Calculated properties

At the r2SCAN level, a complex of one oxygen vacancy and 2 hydrogen atoms near the interface of SiO$_2$ on the polar surfaces of GaN (amorphous SiO$_2$ on GaN(0001) (Ga face), interface no. 1, 2.5 Å from the interface into the SiO$_2$) (remark: one site in one model; the defect moves or rebonds away from this site; not checked against measurements) shows a −ΔE for the capture of 2 free H atoms, with q = +2 before and after capture of 5.81 eV and a binding energy relative to 2 atomic H (positive if bound), Fermi level at the center of the GaN bandgap of 5.61 eV.